| compound | symmetry | functional | result | experiment |
|---|---|---|---|---|
| geikielite (MgTiO3) | R-3, no. 148 | DFT (PBEsol) | density 3.912 g/cm³; mean distance to the nearest neighbour 1.901 Å; lattice constant a 5.050 Å; lattice constant c 13.85 Å; mean distance from the Ti site to its 6 nearest neighbours 1.980 Å | density = 3.91 g/cm³ (hexagonal), a = 5.053, c = 13.89 Å (ilmenite, powder) |
| AgRu3 | I4/mmm, no. 139 | DFT (PBEsol) | density 12.16 g/cm³; mean distance to the nearest neighbour 2.670 Å; lattice constant a 3.776 Å; lattice constant c 7.876 Å; mean distance from the Ru site to its 12 nearest neighbours 2.709 Å | - |